| formula | space group | case | functional | remark | result |
|---|---|---|---|---|---|
| L12 Ni₃Co | - | - | HSE06 | without LO-TO splitting | top zone-centre optical mode 296 cm^-1 |
| NbCu2 | I4/mmm | on the lattice of NbNi2 | HSE06 | - | electronic density of states near the Fermi level (within about 0.2 eV) 0.362 states/eV per atom; mean Fermi speed 6.088 10⁵ m/s |